A (100)-oriented surface of FeIr2Rh intermetallic (space group I-4m2) (7.5 Å film) was studied in optB88-vdW, where its magnetic moment equals 0.85 μB per atom. A (110)-oriented surface of RuCo4Ni3 intermetallic (space group Pmm2) (8.1 Å film) was studied in HSE06, where its magnetic moment equals 1.52 μB per atom. The (110) surface of CoNiZn2 (space group Fm-3m) (6.0 Å film) was studied in PBEsol, where its magnetic moment equals 0.20 μB per atom. FePt2Pd2Ni3 intermetallic (space group P2/m) was studied in rMS-RPBEl, where its magnetic moment equals 0.86 μB per atom. Within HSE06, a (100)-oriented surface of Fe2ZnAl intermetallic (space group I-4m2) (5.4 Å film) is found to have a magnetic moment of 1.45 μB per atom. Within PBEsol+SOC, a (11-20)-oriented surface of BaIrNiCu intermetallic (space group R3m) (4.2 Å film) is found to have a magnetic moment of 0.13 μB per atom. Within HISS, the (100) surface of Rb2NaMnF6 (space group I4/mmm) (11.7 Å film) is found to have a magnetic moment of 0.40 μB per atom. Within PBEsol+SOC, BaEu3H4Cl4 (space group I4mm) is found to have a magnetic moment of 1.74 μB per atom. Within HSE06, the (110) surface of NiCu3 (space group P4/mmm) (3.5 Å film) is found to have a magnetic moment of 0.18 μB per atom. SSe3SnV (space group Pm) was studied in rev-vdW-DF2, where its magnetic moment equals 0.14 μB per atom. A (111) film of CmPd3 (about 7 Å thick, with Pb for the outermost Cm) was studied in HSE06, where its magnetic moment equals 0.59 μB per atom. Within PBEsol, the (100) surface of NiCu (space group Pnma) (7.0 Å film) is found to have a magnetic moment of 0.23 μB per atom. Within OFR2, CoCuAgAl2 intermetallic (space group Cmcm) is found to have a magnetic moment of 0.34 μB per atom. Within rev-vdW-DF2, AsMnSe4 (space group P-1) is found to have a magnetic moment of 0.38 μB per atom. MnAg4Pt4 intermetallic (space group Cm) was studied in PBEsol, where its magnetic moment equals 0.49 μB per atom. Within r2SCAN+rVV10, a (111)-oriented surface of L12 Pd3V (6.6 Å film) is found to have a magnetic moment of 0.49 μB per atom. A (010) thin film of FeCo5 intermetallic (about 10 Å thick, with Ni for the outermost Co) was studied in PBEsol, where its magnetic moment equals 1.47 μB per atom. MnCo2Al3 (space group P4/mmm) was studied in LDA, where its magnetic moment equals 0.30 μB per atom. Within BEEF-vdW, the (11-20) surface of PtCoGe (space group P3m1) (4.0 Å film) is found to have a magnetic moment of 0.54 μB per atom. Within HSE06, ScFeC2 (scandium iron carbide) (space group P4/nmm) is found to have a magnetic moment of 0.59 μB per atom. Within WC, RuRhCo2Ni intermetallic (space group Cm) is found to have a magnetic moment of 0.65 μB per atom. AsCo2LaN (space group Cmcm) was studied in PBEsol, where its magnetic moment equals 0.29 μB per atom. Within PBEsol, a (100)-oriented surface of Mn5Ge (manganese germanide) (space group Cmmm) (7.4 Å film) (remark: doubtful) is found to have a magnetic moment of 0.90 μB per atom. A (0001)-oriented surface of Ti4Ir2Co intermetallic (space group R-3m) (13.8 Å film) was studied in r2SCAN, where its magnetic moment equals 0.16 μB per atom. A (001) film of ZrTiSn (about 8 Å thick (on the ordered crystal's own axes), with Ga for the outermost Sn) was studied in WC, where its magnetic moment equals 0.36 μB per atom. The (001) surface of NiWO4 (space group P21/c) (5.0 Å film) was studied in r2SCAN, where its magnetic moment equals 0.33 μB per atom. TaFe3 intermetallic (space group Pm-3m) was studied in OFR2, where its magnetic moment equals 0.75 μB per atom. The (001) surface of MnCoPt2Ni2 (space group P2/m) (6.3 Å film) was studied in BEEF-vdW, where its magnetic moment equals 1.31 μB per atom. Within PBEsol, Rh2Ni3 intermetallic (space group R-3m) is found to have a magnetic moment of 0.63 μB per atom. A (10-10)-oriented surface of UPtSn intermetallic (space group P-62m) (6.3 Å film) was studied in PBEsol+D3(BJ)-ATM, where its magnetic moment equals 0.89 μB per atom. Within r2SCAN, a (001) film of LiYbO2 (about 7 Å thick, with Fe for the outermost Yb) (remark: 4f moments left out) is found to have a magnetic moment of 0.83 μB per atom. Within r2SCAN, the (010) surface of Ba2RuO2Se2 (space group C2/m) (10.0 Å film) is found to have a magnetic moment of 0.29 μB per atom.